DFT results

According to r2SCAN, CePdP (space group P63/mmc) has a net magnetic moment of 0.33 μB per atom.